compound & symmetry & case & method & remark & result \\
\hline
a regular Si-O bond near the interface of HfO2/SiO2 on Si0.75Ge0.25(001) strained to Si & - & 0.5 Å into the amorphous SiO2 from interface 1, the upper (001) face of Si0.75Ge0.25 against SiO2, total charge 0, reaction: Si-O + H2O → Si-OH + H-O & HISS & one path at one site in one model; may include a change elsewhere in the stack; not checked against measurements & E$_{TS}$ − E$_{IS}$ 2.84 eV \\
alpha-quartz SiO$_2$ & P3$_2$21 & C–C defect pair (C$_{\mathrm{Si}}$–C$_{\mathrm{Si}}$), charge +1, spin 1/2, about C1 symmetry, nucleus: Si with 4 O at 1.60 to 1.66 Å, 1.66 Å from the atom with the most spin & HSE06 & - & atomic spin population (Voronoi partitioning) 0.000 electrons; N$_s$↑ − N$_s$↓ in the atom's PAW sphere -0.005 electrons; N$_p$↑ − N$_p$↓ in the atom's PAW sphere -0.008 electrons; d-orbital spin population in the atom's PAW sphere 0.005 electrons \\
a-InGaZnO$_4$ (6.9 OH/nm²) & - & surface O atom (bonded to N of the adsorbate; 2.3 Å above the adsorbate-free surface's top heavy atom) beside reacted NF3 (split into FNO (with O from the slab, with no bond to the surface), F (on Ga and Zn) and F (on Ga)), at a coverage of 0.86/nm² & r2SCAN+rVV10 & one small patch, and a learned potential made the glass; the surface is metastable, as it has a lower form; other products may be lower & substrate–adsorbate bond distance d(O–N) 1.10 Å \\
bare (100) face of TiN & - & reaction HfCp2Me2 → Hf(C5H5)Me2* + C5H5* (HfCp2Me2 = bis(cyclopentadienyl)dimethylhafnium), 1.16 nm² surface unit cell, gas-phase pressure of 10 Pa & transition-state theory on r2SCAN+rVV10 & this method missed its lab check on sticking probabilities; the product can fall back, so it assumes a further step that takes 1 s & log₁₀ of the net reaction rate per surface site (s⁻¹) at 150 °C, side reactions ignored -6.1; log₁₀ of the net reaction rate per surface site (s⁻¹) at 250 °C, side reactions ignored -5.4; log₁₀ of the net reaction rate per surface site (s⁻¹) at 350 °C, side reactions ignored -5.8; log₁₀ of the net reaction rate per surface site (s⁻¹) at 450 °C, side reactions ignored -6.9 \\
aqueous Si–N bond cleavage by HF$_2$⁻ at a Si(NH$_2$)-NH corner site of the Si$_4$(NH)$_6$ cage model of silicon nitride (other corners H-terminated) & - & explicit solvation by 3 further H2O, 1 mol dm⁻³ etchant, by an associative mechanism & PBE0-D3(BJ)/SMD//B3LYP-D4 & this method missed its lab check; ωB97M-V's Si-N barriers are far below those from measured etch rates & Gibbs energy of activation at 25 °C taken as the largest increase from the reactants or any preceding minimum 42.6 kJ/mol; log10 of the Eyring rate constant per bond (s⁻¹) at 25 °C and 1 M etchant 5.3 \\
Pt(001)/P4mm-PbTiO$_3$(001)/Pt(001) junction in short circuit & - & 17 cation planes thick, ending in PbO, fcc Pt strained to fit the film, single domain, with Ba in place of all the outermost cations at its top interface, polarized toward the top interface & RPBE on r2SCAN+rVV10 geometries & not checked against measurements; carriers spilled into the film in r2SCAN+rVV10, so barriers and fields reflect a pinned band edge, not the interface & Δ(E$_{CBM}$ − E$_F$) at the top interface relative to the stoichiometric termination -0.87 eV \\
β-Si$_3$N$_4$ & - & Fe interstitial (Fe$_{\mathrm{i}}$), charge +2, spin 2, about Ci symmetry, nucleus: Si with 4 N at 1.72 to 1.78 Å, 3.47 Å from the atom with the most spin, mean of 2 alike, the 2nd highest in isotropic coupling's size of 3 such & HSE06 & the isotropic part lacks core polarization & isotropic HFCC of ²⁹Si -0.36 MHz; anisotropic ²⁹Si hyperfine constant b (A∥ = a + 2b) -0.36 MHz \\
Kr/SiO$_2$ (one atom on a pristine free-standing hexagonal bilayer) & - & at the penetration transition state & r2SCAN+rVV10 & - & distance from the midplane of the sheet 2.07 Å; partial charge on Kr (Bader) 0.01 e; d$_{min}$(guest Kr–sheet O) 2.77 Å; d$_{min}$(guest Kr–sheet Si) 3.11 Å; pore widening, taken as the average in-plane shift of the nearest atoms away from the guest 0.09 Å; maximum atomic displacement in the sheet 0.16 Å \\
gaseous PF5 & - & name: phosphorus pentafluoride & CCSD(T)//ωB97X-D3(BJ) & not checked against measurements & AIE (cation is a loosely bound fragment complex) 13.00 eV; electron affinity E(optimized neutral) − E(optimized anion) 0.84 eV; anion VDE 3.16 eV \\
tantalum nickel silicide (Ta$_3$Ni$_2$Si) & Fd$\bar{3}$m & DFT-r2SCAN optimised crystal structure & LAK + Boltzmann transport with a constant relaxation time & the same calculation in r2SCAN missed its lab check on Hall coefficients for a constant mean free path; the mean Hall coefficient's sign depends on the scattering that is assumed & low-field ordinary Hall constant at 295 K (positive if hole-like) 2.67 ×10⁻¹⁰ m³/C \\
elementary step *Al(Me-amd)(CH$_3$) → *Al(Me-amd) + *CH$_3$ over Al/Ir-terminated IrAl(110) & - & Me-amd: N,N'-dimethylacetamidinate & RPBE//rev-vdW-DF2 & - & transition-state energy relative to the adsorbed reactant 0.16 eV \\
amorphous-phase Cu$_{20}$Al$_{80}$ & - & melt-and-quench structure, atoms held fixed & PBEsol + Kubo-Greenwood & the same calculation in r2SCAN missed its lab check on glasses; a learned potential made the glass & ρ$_{res}$ 25.0 uOhm cm \\
gas-phase dissociative electron attachment e⁻ + SiH2(NHtBu)2 → SiH2(NHtBu)⁻ + NHtBu & - & - & B2GP-PLYP-D3(BJ)//ωB97X-D3(BJ) & not checked against measurements & thermochemical reaction threshold ΔE(0 K) 3.29 eV \\
missing O atom near the interface of amorphous ZrO$_2$ with amorphous Al$_2$O$_3$ & - & layer: amorphous ZrO$_2$, distance from interface 2: 3.1 Å, bonded atoms: 2 Zr & HISS & one site in one model; not converged with the cell's size; a lower structure may be missing; the same calculation in HSE06 missed its lab check & U_eff = E(q+1) + E(q−1) − 2E(q) at q = +1 0.58 eV \\
amorphous phase of In-Ga-Zn-O with 3:1:2 cation stoichiometry & - & In atom (bonded to 6 O; 3.87 Å from the defect) at interstitial H (charge -1; as H on metal; nearest metals In at 1.8 Å, In at 2.1 Å, Zn at 2.6 Å, Ga at 3.1 Å and In at 3.2 Å) & r²SCAN & such values missed their lab check, which had only other elements; a learned potential made the glass; usually not the lowest form at this charge & ¹¹⁵In C_Q 63 MHz; electric field gradient asymmetry parameter 0.61 \\
reaction Mo(CH3C(CH2)(CH3)N)((CH3)3CN)(N(CH3)2)2* → Mo((CH3)3CN)(N(CH3)2)2* + CH3C(CH2)(CH3)N* on Mo(111) & - & - & rev-vdW-DF2 & further bonds break past the saddle & breaking Mo-N bond distance at the TS 2.69 Å; ν$_{imag}$ of the transition state (magnitude, slab frozen) 86 1/cm; Q$_{ads}$^TS (Bader, net) -2.23 e; ZPE(TS) − ZPE(reactant state) -0.03 eV \\